aluminum nitride, Sc replacing Al complexed with Si replacing Al, spin-1/2 center with charge 0 and roughly C1 symmetry by DD-PBE0 on HSE06 geometries => net spin on all the Al atoms 0.35 electrons, net spin on all the N atoms 0.27 electrons, net spin on all the Sc atoms 0.36 electrons, net spin on all the Si atoms 0.01 electrons
alpha-Al2O3 in R-3c, Au on Al's site, charge 0, spin 1, about C3 symmetry by r2SCAN on HSE06 geometries => net spin on all the Al atoms 0.00 electrons, net spin on all the Au atoms 0.93 electrons, net spin on all the O atoms 1.07 electrons